With DFT-r2SCAN, we obtain for the 11 O atoms (those within 4 Å of the defect) at an O vacancy (charge 0; the missing O was bonded to 3 In and 1 Ga; nearest metals In at 1.5 Å, In at 2.1 Å, Ga at 2.5 Å, In at 2.8 Å and Ga at 3.5 Å) in InGaZnO4 (amorphous) (remark: not checked against measurements; a learned potential made the glass) an average initial-state O 1s core-level binding energy shift relative to the same atoms in the defect-free structure of 0.07 eV.